DFT results

Ca2RhAu in P4/mmm by r2SCAN meta-GGA → real part ε1 of the complex permittivity for 633 nm light -9.6, dielectric loss factor ε″ at 633 nm wavelength 10
Sr6Pd5 in Immm by r2SCAN meta-GGA → real part ε1 of the complex permittivity for 633 nm light -6.2, dielectric loss factor ε″ at 633 nm wavelength 13
BaCoZnP in P4/nmm by r2SCAN+rVV10 → real part ε1 of the complex permittivity for 633 nm light -5.9, dielectric loss factor ε″ at 633 nm wavelength 8.9
Fe4Pd5Ag in P4/mmm by r2SCAN meta-GGA → real part ε1 of the complex permittivity for 633 nm light -6.6, dielectric loss factor ε″ at 633 nm wavelength 21
MgHf2Pd9 in P4/mmm by r2SCAN meta-GGA → real part ε1 of the complex permittivity for 633 nm light 20, dielectric loss factor ε″ at 633 nm wavelength 32
Pd2AgZn5 in I4/mmm by r2SCAN meta-GGA → real part ε1 of the complex permittivity for 633 nm light -16, dielectric loss factor ε″ at 633 nm wavelength 6.5
Y4BiAs3 in P63/mmc by r2SCAN+rVV10 → real part ε1 of the complex permittivity for 633 nm light 7.7, dielectric loss factor ε″ at 633 nm wavelength 10
Nb2Cr3Si in R-3m by r2SCAN meta-GGA → real part ε1 of the complex permittivity for 633 nm light 1.0, dielectric loss factor ε″ at 633 nm wavelength 31
ZrPd8In2 in C2/m by r2SCAN meta-GGA → real part ε1 of the complex permittivity for 633 nm light -1.2, dielectric loss factor ε″ at 633 nm wavelength 22
LiSr2Pt4Ge3 in P-4m2 by r2SCAN meta-GGA → real part ε1 of the complex permittivity for 633 nm light -6.6, dielectric loss factor ε″ at 633 nm wavelength 10
HfZrNiRh in F-43m by r2SCAN meta-GGA → real part ε1 of the complex permittivity for 633 nm light -4.1, dielectric loss factor ε″ at 633 nm wavelength 8.5
V5Cr4Ni in P4/mmm by r2SCAN meta-GGA → real part ε1 of the complex permittivity for 633 nm light 14, dielectric loss factor ε″ at 633 nm wavelength 23
TiFeCo6 in P4/mmm by r2SCAN meta-GGA → real part ε1 of the complex permittivity for 633 nm light -3.6, dielectric loss factor ε″ at 633 nm wavelength 33
Pt3Ag2Au in P-3m1 by r2SCAN meta-GGA → real part ε1 of the complex permittivity for 633 nm light -9.0, dielectric loss factor ε″ at 633 nm wavelength 16
CaTiPt in P4/nmm by r2SCAN meta-GGA → real part ε1 of the complex permittivity for 633 nm light -0.79, dielectric loss factor ε″ at 633 nm wavelength 16
ScZrZnAl in P4mm by r2SCAN meta-GGA → real part ε1 of the complex permittivity for 633 nm light 2.8, dielectric loss factor ε″ at 633 nm wavelength 27
TmNi4B in P6/mmm by r2SCAN meta-GGA → real part ε1 of the complex permittivity for 633 nm light -5.4, dielectric loss factor ε″ at 633 nm wavelength 26
Sr2MgAu4Zn3 in P-4m2 by r2SCAN meta-GGA → real part ε1 of the complex permittivity for 633 nm light -13, dielectric loss factor ε″ at 633 nm wavelength 14
Y4Ir2Zn in R-3m by r2SCAN meta-GGA → real part ε1 of the complex permittivity for 633 nm light 0.02, dielectric loss factor ε″ at 633 nm wavelength 12
TaRhPt2 in I4/mmm by r2SCAN meta-GGA → real part ε1 of the complex permittivity for 633 nm light 13, dielectric loss factor ε″ at 633 nm wavelength 19
Mg3Rh2Ga3 in Cmcm by r2SCAN meta-GGA → real part ε1 of the complex permittivity for 633 nm light -2.9, dielectric loss factor ε″ at 633 nm wavelength 14
AuSn2 in I4/mcm by r2SCAN meta-GGA → real part ε1 of the complex permittivity for 633 nm light -28, dielectric loss factor ε″ at 633 nm wavelength 32
MoMn3N in Pm-3m by r2SCAN meta-GGA → real part ε1 of the complex permittivity for 633 nm light -1.4, dielectric loss factor ε″ at 633 nm wavelength 23
BaPd4BiAs2 in P4/mmm by r2SCAN meta-GGA → real part ε1 of the complex permittivity for 633 nm light -9.1, dielectric loss factor ε″ at 633 nm wavelength 11